At the HSE06-D3//r2SCAN+rVV10 level, hydrogen adatom on chlorine-terminated silicon (100)-(2×1) with one chlorine atom on each dimer atom (at an adsorbate coverage of 0.85 per square nanometre) (remark: not checked against measurements; a bond of the surface opens) shows an adsorption energy E_ads (negative = exothermic) of -1.23 eV and an adsorption energy relative to ½ H₂ of 1.04 eV.